When MoO2I adsorbed on Mo(110) is calculated with RPBE//rev-vdW-DF2 (remark: the same calculation in rev-vdW-DF2 missed its lab check on binding energies; a bond is so stretched that an adsorbate may be little more than its pieces; some starts fell apart, so it may be short-lived), the harmonic free energy of adsorption at 10 Pa and 200 °C is -2.86 eV, the harmonic free energy of adsorption at 10 Pa and 300 °C is -2.55 eV and the harmonic free energy of adsorption at 10 Pa and 400 °C is -2.25 eV.
We ran DFT (r2SCAN) on W migration by the vacancy mechanism in Mo2N (space group I41/amd) (on Mo's site, paired with a vacancy of Mo) (remark: not checked against measurements; the host's order may not be its lowest; the perfect host can distort, which makes this less sure; a lower path may be missing; activation energies built on it missed their lab check) and found that its Em along [100] is 2.64 eV and its highest saddle-point energy for solute jumps, relative to the most stable solute–vacancy pair is 2.35 eV.
We ran DFT (r2SCAN) on interstitial N at the Σ3 (111)[1-10] symmetric tilt grain boundary in fluorite NiSi2 (most stable interstitial site, one solute atom per 0.88 nm²) (remark: not checked against measurements) and found that its segregation energy relative to an interstitial site in bulk NiSi2 (negative = favourable) is -0.80 eV.
When an orthorhombic (Pca2_1) Hf0.5Zr0.5O2(001) ferroelectric capacitor with W(110) electrodes at zero bias (8 cation planes thick, ordered alloy, bcc W strained to fit the film, abrupt single-domain model, polarization counted from cubic fluorite, with Y in place of all the outermost cations and 1/2 O removed for each outermost cation at its top interface, polarized away from the top interface, at the interface that the polarization points away from) is calculated with r2SCAN+rVV10 (remark: not checked against measurements; the film reconstructed here), the areal density of O(film)–W(electrode) contacts is 12.6 per nm², the shortest O(film)–W(electrode) distance is 1.92 Å, the interatomic distance averaged over O(film)···W(electrode) contacts is 2.15 Å, the areal density of Y(film)–W(electrode) contacts is 30.3 per nm², the shortest Y(film)–W(electrode) distance is 3.10 Å and the interatomic distance averaged over Y(film)···W(electrode) contacts is 3.67 Å.
We ran HSE06 + transition-state theory with r2SCAN prefactors on missing oxygen atom in amorphous In-Ga-Zn oxide with In, Ga and Zn in the atomic ratio 3:2:1 (mean over samples) (remark: a learned potential made the glass; not checked against measurements) and found that its activation energy of the defect diffusion coefficient, charge +2, 100–400 °C is 1.36 eV.
When interstitial Cl in amorphous In-Ga oxide (In:Ga = 1:2) (at a site where it rests at charge -1 as a chloride ion, with Cl bonded to Ga at 2.27 Å, Ga at 2.61 Å, Fermi level at the conduction band minimum, against ½Cl2) is calculated with DFT (r2SCAN) (remark: a learned potential made the glass; not checked against measurements; one site in one model), the defect formation energy, q = -1 is -0.64 eV.
When the reaction O-H* + Mo(NMe2)4 → O-Mo(NMe2)3* + HNMe2 (Mo(NMe2)4 = tetrakis(dimethylamido)molybdenum) at a full inhibitor layer of aniline (bound by aniline + OH* → C6H6N* + H2O; 4.5 per nm²) on amorphous Al2O3 with 7.2 OH per 100 Å² of surface (1.11 nm² cell, gas at 10 Pa) is calculated with transition-state theory on HSE06-D3(BJ)//r2SCAN+rVV10 (remark: not checked against measurements; from a constrained structure, not a true saddle; its electronic state is in doubt; one patch of a glass that a learned potential made; other bonds change too; the slab has a lower form; with estimated vibrations), the log10 k_fwd (k_fwd in s⁻¹, adsorbed reactant) at 250 °C is -99.3.
We ran r2SCAN+rVV10 on a lone platinum (Pt) atom on free-standing monolayer h-BN with a six-atom vacancy (one ring) singly H-terminated at each of 6 rim atoms (where it lands, in a periodic sheet of 72 atoms) and found that its HOMO energy relative to the vacuum level on the atom's side is -5.38 eV and its bottom empty electronic level, measured from the vacuum level on the side where the atom sits is -3.34 eV.
When an O atom (neighbours Ga at 1.86 Å (which has 3 O), Ga at 1.87 Å (4 O), Ga at 1.88 Å (4 O); 3.07 Å from the defect) at an O vacancy (charge +1; the missing O was bonded to 2 Ga and 1 Zn; nearest metals Ga at 1.6 Å, Zn at 1.9 Å, Ga at 2.5 Å, Ga at 3.0 Å and In at 3.5 Å) in amorphous In-Ga-Zn oxide (In:Ga:Zn = 1:3:2) is calculated with DFT (r2SCAN) (remark: not checked against measurements; a learned potential made the glass; it may ionize in a larger cell; this form is never the stable one in HSE06), the ¹⁷O isotropic hyperfine coupling constant is -72.4 MHz, the smallest-magnitude principal value of the ¹⁷O hyperfine tensor is -64.5 MHz, the ¹⁷O hyperfine coupling Ayy (intermediate-magnitude principal value) is -64.8 MHz and the largest-magnitude principal value of the ¹⁷O hyperfine tensor is -87.8 MHz.
We ran ωB97X-D3(BJ) on gaseous B(SH) (name: (sulfanyl)boron) and found that its zero point energy (ZPE) is 0.253 eV.
We ran scalar-relativistic ωB97M-V on the isolated neutral Al–Co diatomic system (lowest electronic state found, head-on collision, by centre-of-mass energy) (remark: not checked against measurements) and found that its minimum approach distance at an energy of 1 eV is 1.728 Å, its minimum approach distance at an energy of 3 eV is 1.582 Å, its minimum approach distance at an energy of 10 eV is 1.362 Å, its minimum approach distance at an energy of 30 eV is 1.121 Å, its minimum approach distance at an energy of 100 eV is 0.877 Å and its minimum approach distance at an energy of 300 eV is 0.660 Å.
When the isolated neutral As–Cd diatomic system (lowest electronic state found, relative to the separate atoms) is calculated with scalar-relativistic LDA (remark: not checked against measurements), the E_int at R = 0.3 Å is 9649.1 eV, the E_int at R = 0.35 Å is 6476.7 eV, the E_int at R = 0.4 Å is 4566.8 eV, the E_int at R = 0.45 Å is 3248.8 eV, the E_int at R = 0.5 Å is 2311.3 eV and the E_int at R = 0.6 Å is 1262.4 eV.
When w-AlN with Ca at 12.5% of the metal sites and charge-balancing vacancies at 4.17% of the N sites (stress-free, one quasi-random Al42Ca6N46 cell) is calculated with r2SCAN+rVV10, the V/N_cation is 21.91 Å³, the ratio of lattice constants c/a is 1.577 and the ⟨u⟩ is 0.3938.
When the reaction O-H* + Ru(EtCp)(NC4H4) → O-Ru(EtCp)* + pyrrole (Ru(EtCp)(NC4H4) = (ethylcyclopentadienyl)(pyrrolyl)ruthenium) at a full inhibitor layer of acetic acid (bound by AcOH + OH* → C2H3O2* + H2O; 3.4 per nm²), less one molecule per cell, on amorphous SiO2 with 4.1 OH per 100 Å² of surface (1.45 nm² cell, gas at 10 Pa) is calculated with transition-state theory on ωB97M-V//r2SCAN+rVV10 (remark: not checked against measurements; one patch of a glass that a learned potential made; the slab has a lower form; with estimated vibrations), the Arrhenius activation energy for reaction from the adsorbed state (250 °C) is 1.51 eV, the log10 k_fwd (k_fwd in s⁻¹, adsorbed reactant) at 250 °C is -2.5, the common logarithm of the rate coefficient for the reverse process (per second) at 250 °C is 9.2, the activation energy from the local Arrhenius slope for gaseous product desorption at 250 °C is 0.59 eV, the log10 of the rate coefficient for desorption of the gaseous product in s⁻¹ at 250 °C is 12.0 and the log10 of the reactive sticking coefficient at 250 °C is -11.4.
When a Zn atom (with a share of the trapped electrons; neighbours O at 1.94, 2.08 and 2.14 Å; nearest metal Zn at 2.49 Å; 3.65 Å from the defect) at interstitial H (charge -1; as a hydroxyl; nearest metals Zn at 2.5 Å, Ga at 2.6 Å, Zn at 2.6 Å, Zn at 2.6 Å and Zn at 2.6 Å) in amorphous gallium-zinc oxide (1:1 Ga:Zn) is calculated with DFT (r2SCAN) (remark: not checked against measurements; a learned potential made the glass; it may ionize in a larger cell; metals trap two of the electrons, and in HSE06 such forms are almost never as stable as charge +1; includes a lasting rearrangement of the glass; without the cell's charged background, about 0.2 eV higher per unit of positive charge; with the core hole its sign may differ), the Zn 1s binding energy shift in the initial-state approximation, relative to the Zn mean in the pristine film is 0.07 eV and the initial-state ΔBE(Zn 1s) vs. the same atom without the defect is -0.63 eV.
We ran hybrid DFT (HSE06) on a Si vacancy near the interface of SiO2 on Si(001) (model 3) (3.3 Å into the Si from interface 2, at a site bonded to 4 Si) (remark: one site in one model; a nearby site is lower; a lower state of another sort isn't counted; the defect moves or rebonds away from this site; includes a wider rearrangement of the stack; this method missed its lab check) and found that its disproportionation energy U_eff for 2 D^q → D^(q+1) + D^(q−1), q = -1 is -0.61 eV.
When the O-O pair (O_i–O_i) in beta-gallium(III) oxide (charge -2, Ci symmetry, local vibrational mode: the only one, mainly a stretch of O-O) is calculated with DFT (r2SCAN), the fractional contribution of one of the defect's two oxygen atoms to the kinetic energy of the mode is 0.49 and the fractional contribution to the mode's kinetic energy from the defect's other oxygen atom is 0.49.
We ran PBE0-D3(BJ) on gaseous Hf(NMe2) and found that its electric dipole moment is 1.43 D, its energy of the highest occupied molecular orbital is -4.12 eV, its calculated ε_LUMO − ε_HOMO is 2.83 eV, its zero-point vibrational energy is 212.2 kJ mol⁻¹, its standard entropy S° at 298 K is 334 J/(mol K) and its harmonic wavenumber of the most intense infrared absorption is 2991 cm⁻¹.
We ran r2SCAN + transition-state theory with r2SCAN vibrations on Mo5Si3 (space group I4/mcm) (0.2 at.% excess Mo) (remark: this method missed its lab check on diffusion in compounds; a lower path may exist) and found that its in-plane (basal) diffusion activation energy Q of Mo at 300 °C (net atomic transport, not tracer) is 5.07 eV, its common logarithm of the basal-plane net-transport diffusivity (not the tracer value) of molybdenum in cm²/s at 100 °C is -70.2, its common logarithm of the basal-plane net-transport diffusivity (not the tracer value) of molybdenum in cm²/s at 300 °C is -46.9, its common logarithm of the basal-plane net-transport diffusivity (not the tracer value) of molybdenum in cm²/s at 400 °C is -40.1, its basal-plane Arrhenius prefactor of the net-transport diffusivity of Mo, not tracer is 0.005 cm²/s and its activation volume for net-transport (non-tracer) diffusion of Mo in the basal plane is 0.92 atomic volumes.
We ran PBE0-D3(BJ)//ωB97X-D3(BJ) on dissociative electron attachment to gas-phase SiHF3 yielding SiF3⁻ + H (remark: not checked against measurements) and found that its 0 K thermochemical threshold energy is 1.75 eV.
We ran HSE06-D3//r2SCAN+rVV10 on bare m-HfO2(-111) with adsorbed SiCl2 (coverage 0.76 per nm², intact) (remark: not checked against measurements; a bond of the surface opens) and found that its adsorption energy E_ads (negative = exothermic) is -1.56 eV.
When an O atom (bonded to 2 In, 1 Ga and 1 Zn; 3.13 Å from the defect) at an O vacancy holding one H (charge -1; as H on metal; the missing O was bonded to 3 In and 1 Ga; nearest metals Ga at 1.6 Å, In at 2.2 Å, In at 2.4 Å, In at 2.5 Å and Ga at 3.4 Å) in amorphous In-Ga-Zn-O (In:Ga:Zn = 2:1:2) is calculated with DFT (r2SCAN) (remark: not checked against measurements; a learned potential made the glass; the structure isn't a minimum in HSE06; it may ionize in a larger cell; metals trap two of the electrons, and in HSE06 such forms are almost never as stable as charge +1; without the cell's charged background, about 0.2 eV higher per unit of positive charge; with the core hole its sign may differ), the O 1s binding energy shift in the initial-state approximation, relative to the O mean in the pristine film is 0.29 eV and the initial-state ΔBE(O 1s) vs. the same atom without the defect is -0.12 eV.
When polar orthorhombic (Pca21) Hf0.5Zr0.5O2 with Ni on 6.25% of the cation sites and compensating vacancies on 3.12% of the O sites (stress-free, one quasi-random Hf15Zr15Ni2O62 cell) is calculated with r2SCAN+rVV10, the effective coordination number of oxygen is 3.4 and the average first-shell bond length of O is 2.126 Å.
We ran r2SCAN + dilute-defect thermodynamics on Ni5Al3 (space group No. 65) (0.2 at.% excess Al, with the a axis shorter than b) (remark: this method missed its lab check on diffusion in compounds) and found that its c-axis effective activation energy for diffusion mediated by Al vacancies at 300 °C, E_f + Em is 3.23 eV, its c-axis effective activation energy for diffusion mediated by Ni vacancies at 300 °C, E_f + Em is 2.85 eV, its effective activation energy for diffusion along c via the Al antisite-vacancy pair at 300 °C (formation + migration) is 2.87 eV and its apparent activation energy for diffusion parallel to c by the Ni interstitial mechanism at 300 °C, formation and migration energies combined is 4.42 eV.